First-principles data

clean RuAl(110) slab, surface Ru atom (bonded to H, 6 Al and 4 Ru, and to Si of the adsorbate; 0.1 Å above the adsorbate-free surface's top heavy atom; one of 2 alike) beside reacted SiH3Cl (split into SiH (on Ru), 2 × H (on Ru) and Cl (on Al and Ru)), surface coverage 1.00 nm⁻² by r2SCAN ΔSCF on r2SCAN+rVV10 geometries (remark: its lab check passed, but had no case like this; other products may be lower) → XPS chemical shift of Ru 3d5/2 from the substrate component 0.38 eV, Ru 3d5/2 BE shift from the substrate line (initial-state part only) 0.27 eV, Ru 3d5/2 final-state shift vs. the substrate line 0.11 eV